DFT results

a single Nb adatom at a B step (with a triangular microfacet) of Zn(0001) | transition-state theory on r2SCAN+rVV10 (remark: this method missed its lab check on barriers; the prefactor is assumed, and may be tenfold off) | adatom jump rate per path on the terrace at 25 °C: 3.7 s⁻¹ | adatom jump rate per path on the terrace at 100 °C: 1300 s⁻¹ | adatom jump rate per path on the terrace at 250 °C: 1.2e+06 s⁻¹ | adatom jump rate per path on the terrace at 400 °C: 5.4e+07 s⁻¹
single Fe adatom at an A step (with a square microfacet) of Cu(111) | transition-state theory on r2SCAN+rVV10 (remark: this method missed its lab check on barriers; only a scale, as the barrier is under 3 kT) | adatom jump rate per path on the terrace at 25 °C: 1.4e+11 s⁻¹ | adatom jump rate per path on the terrace at 100 °C: 2.5e+11 s⁻¹ | adatom jump rate per path on the terrace at 250 °C: 4.6e+11 s⁻¹ | adatom jump rate per path on the terrace at 400 °C: 6.5e+11 s⁻¹
a single Fe adatom at an A step (with a square microfacet) of Rh(111) | transition-state theory on PBEsol (remark: the same calculation in r2SCAN+rVV10 missed its lab check on barriers) | adatom jump rate per path on the terrace at 25 °C: 6.6e+08 s⁻¹ | adatom jump rate per path on the terrace at 100 °C: 3.6e+09 s⁻¹ | adatom jump rate per path on the terrace at 250 °C: 2.4e+10 s⁻¹ | adatom jump rate per path on the terrace at 400 °C: 7e+10 s⁻¹
single Al adatom at an A step (with a square microfacet) of Pd(111) | transition-state theory on PBEsol (remark: the same calculation in r2SCAN+rVV10 missed its lab check on barriers; the adatom is metastable, as it's lower once it enters or rearranges the surface) | adatom jump rate per path on the terrace at 25 °C: 7.4e+09 s⁻¹ | adatom jump rate per path on the terrace at 100 °C: 2.6e+10 s⁻¹ | adatom jump rate per path on the terrace at 250 °C: 1.1e+11 s⁻¹